First-principles data

perovskite modification of LaLuO3, (001) film, +1% epitaxial strain, P21/m structure | r²SCAN+rVV10 (remark: not checked against measurements) | average bond length d_av of La: 2.489 angstrom | minimum bond length around La: 2.373 angstrom | effective coordination number of La: 5.7 | max. La displacement from ideal site: 0.30 angstrom | average bond length d_av of Lu: 2.197 angstrom | minimum bond length around Lu: 2.167 angstrom
La-doped anatase TiO2 with 1 La on the Ti sublattice and 1 Li at interstitial sites per 8 f.u., minimum-energy configuration among those examined, symmetry P1, at zero applied stress | r²SCAN+rVV10 (remark: not checked against measurements) | average bond length d_av of La: 2.350 angstrom | minimum bond length around La: 2.263 angstrom | effective coordination number of La: 5.7 | max. La displacement from ideal site: 0.04 angstrom | average bond length d_av of Ti: 1.937 angstrom | minimum bond length around Ti: 1.742 angstrom